First-principles data

Calculations on H interstitial in amorphous In-Ga-Sn-O (In:Ga:Sn = 4:1:1) (155-atom sample no. 2) with r2SCAN + transition-state theory (remark: a learned potential made the glass; not checked against measurements) yield a ratio of the proton's diffusivity to the deuteron's (at 100 °C) of 3.6, a ratio of the proton's diffusivity to the deuteron's (at 200 °C) of 2.8, a ratio of the proton's diffusivity to the deuteron's (at 300 °C) of 2.4 and a ratio of the proton's diffusivity to the deuteron's (at 400 °C) of 2.1.

Calculations on H interstitial in amorphous In-Ga-Zn-O (In:Ga:Zn = 3:1:1) (168-atom sample no. 5) with r2SCAN + transition-state theory (remark: a learned potential made the glass; not checked against measurements) yield a ratio of the proton's diffusivity to the deuteron's (at 100 °C) of 2.3, a ratio of the proton's diffusivity to the deuteron's (at 200 °C) of 1.9, a ratio of the proton's diffusivity to the deuteron's (at 300 °C) of 1.7 and a ratio of the proton's diffusivity to the deuteron's (at 400 °C) of 1.6.